V₂FeCo₃ (C2, no. 5) was studied in r²SCAN (remark: doubtful), where its near-Fermi-level density of states (DOS, window half-width ≈ 0.2 eV) equals 0.946 states/eV per atom, its spin polarization P close to the Fermi level equals -28.89 % and its maximum atom-resolved spin moment equals 2.429 μ_B.